DFT results

r²SCAN+rVV10 predicts that KMg2BiSe (space group Cmcm) has an average volume per atom of 30.3 Å3/atom.